## LaAu2ZnAl (I-4m2), (100) surface, 8.4 Å film
r²SCAN results
E_surf: 1.18 J m-2

## Y3GeC (Cmcm), (100) facet, 5.5 Å film
LDA results
remark: doubtful: it includes the strain energy of another functional's geometry
E_surf: 1.59 J m-2

## La3NOS2 (C2/m), (100) facet, 7.8 Å film
PBEsol results
E_surf: 1.30 J m-2

## La5Ag4Cu (P4/mmm), (101) facet, 3.6 Å film
vdW-DF-cx results
remark: doubtful: it includes the strain energy of another functional's geometry
E_surf: 1.38 J m-2

## Ag2Sn3Se8 (C2/m), (110) facet, 13.0 Å film
r²SCAN results
E_surf: 0.05 J m-2

## RbVCl6 (C2/m), (010) facet, 6.9 Å film
PBEsol results
E_surf: 0.04 J m-2

## Ag5Se2S (Imm2), (100) surface, 4.4 Å film
HSE06 results
remark: doubtful: it includes the strain energy of another functional's geometry
E_surf: 0.08 J m-2

## PbBrI (Pnma), (001) facet, 10.6 Å film
HSE06 results
remark: doubtful: it includes the strain energy of another functional's geometry
E_surf: 0.19 J m-2

## Al2BP2As (P3m1), (11-20) facet, 5.5 Å film
TM results
remark: doubtful: it includes the strain energy of another functional's geometry
E_surf: 1.01 J m-2

## Cu2ZrTe3 (C2/m), (001) facet, 7.1 Å film
r²SCAN results
E_surf: 0.34 J m-2

## LaNi4Si2 (I4/mcm), (101) facet, 7.7 Å film
PBEsol results
E_surf: 1.82 J m-2

## Mg4RhNi (P4/mmm), (110) facet, 4.4 Å film
HSE06 results
remark: doubtful: it includes the strain energy of another functional's geometry
E_surf: 1.21 J m-2

## Ni2AuSn2Sb2 (R-3m), (10-11) facet, 11.0 Å film
LDA results
E_surf: 0.93 J m-2

## HgZn4STe4 (R3m), (11-20) facet, 4.3 Å film
PET-OMat-S (machine-learned potential) results
E_surf: 0.10 J m-2

## KIrS2 (R-3m), (11-20) facet, 9.3 Å film
mBEEF results
remark: doubtful: it includes the strain energy of another functional's geometry
E_surf: 0.83 J m-2

## Ge2Sb2SeTe4 (Cm), (010) facet, 11.8 Å film
rMS-RPBEl results
remark: doubtful: it includes the strain energy of another functional's geometry
E_surf: 0.07 J m-2